Simulation summary

a Si vacancy with N in place of C beside it near the interface of SiO2 on the polar faces of 4H-SiC (at a depth of 3.2 Å in 4H-SiC, measured from interface 1 between its Si face (0001) and SiO2) was studied in HSE06 (remark: one site in one model; the defect moves or rebonds away from this site; its rebonding leaves an atom further out short of a bond; a broken-symmetry spin state; this method missed its lab check), where its E(+3/0) − E_V in terms of the 4H-SiC valence band edge equals 0.37 eV.